Calculated properties

LDA gives Mo2GaC MAX phase in P63/mmc (-1% biaxial strain in the (0001) plane) a volume of 12.7 Å³ per atom. PBE0 gives ScAgSSe in Cm (-3% biaxial strain in the (010) plane) a calculated smallest direct gap of 3.040 eV. PBEsol predicts that TaMo8 in I4/mmm (+2.25% shear strain between [001] and [100]) has a density of states within about 0.2 eV of the Fermi level of 0.519 states/eV per atom, an energy relative to the unstrained cell of 2.465 meV/atom and a shear stress of 2.325 GPa. MACE-MPA-0 (machine-learned potential) predicts that AuGeAs2 in C2/m ((100) in-plane biaxial strain of +1%) has a volume of 21.4 Å³ per atom.